Calculated properties

## tantalum nitride TaN in P-6m2, diffusion of interstitial C, at rest C takes a site of N and pushes that atom out, in the slowest direction, along [001]
RPBE + harmonic transition-state theory on rescaled r2SCAN geometries and vibrations results
remark: not checked against measurements; a lower path may have been missed; most of the impurity would be trapped at vacancies, so a measured diffusivity would be lower
base-10 logarithm of the diffusivity D (m²/s) at 100 °C: -46.9
base-10 logarithm of the diffusivity D (m²/s) at 400 °C: -29.2
base-10 logarithm of the diffusivity D (m²/s) at 800 °C: -21.0
diffusion activation energy Q (from the slope of the Arrhenius plot at 400 °C): 2.94 eV
log10 D0 (D0 in m²/s, T = 400 °C): -7.2